perovskite FeSrO$_3$, V$_{\mathrm{O}}^{0}$ defect, supercell of 35 atoms by r²SCAN => DOS within ~0.4 eV of E$_F$ 0.182 states/eV per atom, spin polarisation of the electronic states near the Fermi level -8.87 %, total magnetization of the cell 29.04 Bohr magnetons, maximum site-projected spin moment 3.585 Bohr magnetons